Simulation summary

Si, Bi(Si)-Te(Si) pair, charge +1, atom: Si with 3 Si at 2.34 to 2.36 Å and 1 Te at 2.56 Å, 2.6 Å from the defect | HSE06 ΔSCF on r2SCAN geometries (remark: such values missed their lab check; one k-point can split like atoms by about 0.3 eV; the frozen core may make Si's shifts 10 to 20% too large) | Si 2p XPS chemical shift relative to the defect-free host 0.76 eV
Hf₀.₅Zr₀.₅O₂ (orthorhombic, (100) orientation) on SiO₂ (amorphous), Si atom (bonded to 4 O at 1.56 to 1.69 Å; 2.9 Å from the defect's centre; 1.0 Å into the amorphous SiO2 from the interface) at an O vacancy with added Cl (charge +1; 0.1 Å into the amorphous SiO2 from the interface) in a stack | PBEsol ΔSCF on HSE06 geometries (remark: atoms' shifts narrowly missed their lab check; one small model of the interface; the alloy is an ordered stand-in; the frozen core made Si's shifts 12% too large in test molecules) | ΔBE (Si 2p, same atom, with defect minus without) 0.49 eV | initial-state term of ΔEB(Si 2p) relative to the same atom in the defect-free model 0.45 eV | final-state (screening) contribution to the Si 2p binding energy shift relative to the same atom in the defect-free structure 0.04 eV